DFT results

Crystal	Symmetry	System	Theory	Remark	Surface energy σ [J m⁻²]
NiCuAl2	Fm-3m	(110) surface, 6.2 Å film	LDA	doubtful: it includes the strain energy of another functional's geometry	1.60
rhombohedral ordered In0.5Ga0.5F3	R-3	(11-20) face, 5.2 Å thin film	GAM	doubtful: it includes the strain energy of another functional's geometry	0.69
NaAuO2	Cmcm	(100) surface, 9.0 Å film	r2SCAN+D4	-	0.38
WPtNi	I4mm	(110) surface, 5.8 Å film	r²SCAN	-	2.80
RbSbF3Br	P-1	(010) surface, 13.6 Å film	r2SCAN+D4	doubtful: it includes the strain energy of another functional's geometry	0.21
orthorhombic IrRuLa4	Cmmm	(100) face, 4.7 Å thin film	r2SCAN+SOC	doubtful: it includes the strain energy of another functional's geometry	0.82
tetragonal In3AuZr4	P4/mmm	(110) face, 11.0 Å thin film	vdW-DF3-opt1	doubtful: it includes the strain energy of another functional's geometry	1.53
ZnP2	Pna21	(010) surface, 7.6 Å film	r2SCAN+D3(BJ)	-	1.37
monoclinic PtCs4O4	C2/m	(010) face, 6.6 Å thin film	GGA-PBEsol	-	0.36
tetragonal ZnNb4Ti4	I4/mmm	(100) face, 14.0 Å thin film	r2SCAN+rVV10	-	2.42
half-Heusler MgCuSb	F-43m	(110) surface, 8.7 Å film	GGA-PBEsol	-	0.85
trigonal Sn6CuAu2Ni3	P-31m	(11-20) face, 3.5 Å thin film	MACE-MPA-0 (machine-learned potential)	-	0.66
orthorhombic TeSe	P2_12_12_1	(010) face, 16.4 Å thin film	PBEsol+D3(BJ)	doubtful: it includes the strain energy of another functional's geometry	0.58
tetragonal Ga2CuPtCa	P4/nmm	(100) face, 4.3 Å thin film	r2SCAN+SOC	doubtful: it includes the strain energy of another functional's geometry	1.11
ZrMnRh2	Fm-3m	(110) surface, 6.6 Å film	r²SCAN	doubtful: it includes the strain energy of another functional's geometry	1.90
monoclinic CrSrBaO4	P2_1/m	(010) face, 14.4 Å thin film	HSE	-	0.49
rhombohedral HfMgAs2	R-3m	(11-20) face, 11.4 Å thin film	r²SCAN	-	1.12
tetragonal Zn2Pt2Ba	I4/mmm	(100) face, 10.8 Å thin film	AM05	doubtful: it includes the strain energy of another functional's geometry	1.17
hexagonal In5PtY3	P-62m	(10-10) face, 12.8 Å thin film	LDA	doubtful: it includes the strain energy of another functional's geometry	1.27
tetragonal Rh2YB2C	I4/mmm	(100) face, 9.4 Å thin film	r²SCAN	-	2.02
trigonal Sn2SrSe3	P-3m1	(10-10) face, 14.8 Å thin film	WC	doubtful: it includes the strain energy of another functional's geometry	0.46
cubic Ru6Hf2C	Fm-3m	(111) face, 4.6 Å thin film	PET-OMat-S (machine-learned potential)	-	2.22
CaZn	Pm-3m	(101) surface, 10.2 Å film	LDA	doubtful: it includes the strain energy of another functional's geometry	0.78
tetragonal MgSrBa2	P4mm	(110) face, 15.0 Å thin film	LDA	doubtful: it includes the strain energy of another functional's geometry	0.57
Mg2LaSnGe	I4mm	(100) surface, 11.0 Å film	HSE	doubtful: it includes the strain energy of another functional's geometry	1.05
cubic AlIrZrMg	F-43m	(110) face, 6.8 Å thin film	vdW-DF-cx	doubtful: it includes the strain energy of another functional's geometry	1.92
cubic In2Ni6N	Fm-3m	(111) face, 4.3 Å thin film	r2SCAN+rVV10	-	1.65
tetragonal Sn2Ir2Ce	P4/nmm	(100) face, 4.4 Å thin film	HISS	doubtful: it includes the strain energy of another functional's geometry	1.16
tetragonal Ti5Te4	I4/m	(110) face, 21.4 Å thin film	HISS	doubtful: it includes the strain energy of another functional's geometry	0.38
hexagonal InNiLa	P-62m	(10-10) face, 19.2 Å thin film	GGA-PBEsol	-	1.21
Mo2Ru4CuAl	R-3m	(11-20) surface, 6.4 Å film	SevenNet-l3i5 (machine-learned potential)	-	2.21
cubic AcOH	F-43m	(110) face, 10.3 Å thin film	TM	-	0.83